Simulation summary

Crystal  Symmetry  Functional  Remark  Formation energy from the elements [eV atom⁻¹]
PbSnTe3  R3m  DFT (LDA)  doubtful: it includes the strain energy of another functional's geometry  -0.2